Calculated properties

According to DFT (r2SCAN), orthorhombic Ca₃InMg in Cmcm, #63 has a lightness in the CIE L*a*b* color space of 79, a CIELAB a* of 4, a b* value of 8 and a CIELAB chroma C* of 8.
At the r2SCAN+rVV10 level, tetragonal BaLiTe₂ in P4/nmm, #129 shows a lightness in the CIE L*a*b* color space of 48, a CIELAB a* of 33, a b* value of 6 and a CIELAB chroma C* of 33.
At the DFT (r2SCAN) level, rhombohedral Al₆PdRhSr₂ in R-3m, #166 shows a lightness in the CIE L*a*b* color space of 78, a CIELAB a* of -3, a b* value of 1 and a CIELAB chroma C* of 3.
At the DFT (r2SCAN) level, orthorhombic Ag₂Au₈Si in Imm2, #44 shows a lightness in the CIE L*a*b* color space of 87, a CIELAB a* of 0.00, a b* value of 13 and a CIELAB chroma C* of 13.
At the DFT (r2SCAN) level, rhombohedral La₆RhRu in R-3, #148 shows a lightness in the CIE L*a*b* color space of 79, a CIELAB a* of 4, a b* value of 3 and a CIELAB chroma C* of 5.
According to DFT (r2SCAN), cubic dysprosium monoselenide in Fm-3m, #225 has a lightness in the CIE L*a*b* color space of 84, a CIELAB a* of 1, a b* value of 46 and a CIELAB chroma C* of 46.
According to DFT (r2SCAN), orthorhombic Rh₃Sr₃Zn in Cmcm, #63 has a lightness in the CIE L*a*b* color space of 77, a CIELAB a* of 0.00, a b* value of 6 and a CIELAB chroma C* of 6.
According to DFT (r2SCAN), LaPdGe in P-6m2 has a lightness in the CIE L*a*b* color space of 68, a CIELAB a* of 6, a b* value of 1 and a CIELAB chroma C* of 6.
According to r2SCAN+rVV10, monoclinic Ag₂AsAuTe₄ in P2/m, #10 has a lightness in the CIE L*a*b* color space of 86, a CIELAB a* of -1, a b* value of 0.00 and a CIELAB chroma C* of 1.
According to DFT (r2SCAN), MgMnRuGa in F-43m has a lightness in the CIE L*a*b* color space of 80, a CIELAB a* of -4, a b* value of 1 and a CIELAB chroma C* of 4.
According to r2SCAN+rVV10, monoclinic F₅Se₂Si in C2/m, #12 has a lightness in the CIE L*a*b* color space of 39, a CIELAB a* of -1, a b* value of -9 and a CIELAB chroma C* of 9.
At the DFT (r2SCAN) level, tetragonal CoGeNd in P4/nmm, #129 shows a lightness in the CIE L*a*b* color space of 70, a CIELAB a* of 3, a b* value of 0.00 and a CIELAB chroma C* of 3.
At the DFT (r2SCAN) level, trigonal In₂La₂NiPt₃ in P3m1, #156 shows a lightness in the CIE L*a*b* color space of 75, a CIELAB a* of -1, a b* value of 4 and a CIELAB chroma C* of 4.
At the DFT (r2SCAN) level, orthorhombic Ge₃Mg₃Pt₂ in Cmcm, #63 shows a lightness in the CIE L*a*b* color space of 77, a CIELAB a* of 2, a b* value of 2 and a CIELAB chroma C* of 3.
At the DFT (r2SCAN) level, tetragonal Au₃CuSc₂ in P4mm, #99 shows a lightness in the CIE L*a*b* color space of 76, a CIELAB a* of -4, a b* value of 2 and a CIELAB chroma C* of 4.
According to DFT (r2SCAN), CrB-type SiYb in Cmcm, #63 has a lightness in the CIE L*a*b* color space of 68, a CIELAB a* of -5, a b* value of -1 and a CIELAB chroma C* of 5.
At the DFT (r2SCAN) level, Ag4InGa in C2/m shows a lightness in the CIE L*a*b* color space of 87, a CIELAB a* of -1, a b* value of 0.00 and a CIELAB chroma C* of 1.
According to DFT (r2SCAN), trigonal Ge₂MgPt₂Sr in P-3m1, #164 has a lightness in the CIE L*a*b* color space of 79, a CIELAB a* of 3, a b* value of 19 and a CIELAB chroma C* of 19.
According to r2SCAN+rVV10, monoclinic La₆PSe₅ in C2/m, #12 has a lightness in the CIE L*a*b* color space of 44, a CIELAB a* of 3, a b* value of -5 and a CIELAB chroma C* of 6.
At the DFT (r2SCAN) level, monoclinic Ga₃Rh₂Sr₂ in C2/m, #12 shows a lightness in the CIE L*a*b* color space of 73, a CIELAB a* of 1, a b* value of 2 and a CIELAB chroma C* of 2.
According to DFT (r2SCAN), orthorhombic Al₄CaPd in Cmcm, #63 has a lightness in the CIE L*a*b* color space of 83, a CIELAB a* of 2, a b* value of 0.00 and a CIELAB chroma C* of 2.
At the DFT (r2SCAN) level, tetragonal As₈Ni₃Zr₄ in P-4m2, #115 shows a lightness in the CIE L*a*b* color space of 79, a CIELAB a* of 2, a b* value of 2 and a CIELAB chroma C* of 3.
According to DFT (r2SCAN), tetragonal AgGa₄Mg₅ in P4/mmm, #123 has a lightness in the CIE L*a*b* color space of 92, a CIELAB a* of 5, a b* value of 8 and a CIELAB chroma C* of 9.
At the DFT (r2SCAN) level, Sc2Rh5SiB2 in P4/mbm shows a lightness in the CIE L*a*b* color space of 75, a CIELAB a* of -4, a b* value of 4 and a CIELAB chroma C* of 6.